| formula | case | method | remark | total spin magnetization in charge state -2 [Bohr magnetons] | nearest-neighbor distance of the O atom, to In, charge state -2 [angstrom] | IAO charge of the O atom, charge state -2 [e] |
|---|---|---|---|---|---|---|
| interstitial O near the interface of amorphous HfO2 on amorphous In3GaZn2O8 | 4.3 Å into the amorphous In3GaZn2O8 from interface 2, bonded to 2 In + 2 Zn at charge +2, bonded to 3 In + 1 Zn at charge -2 | hybrid DFT (HSE06) | one site in one model | 0.00 | 2.072 | -0.95 |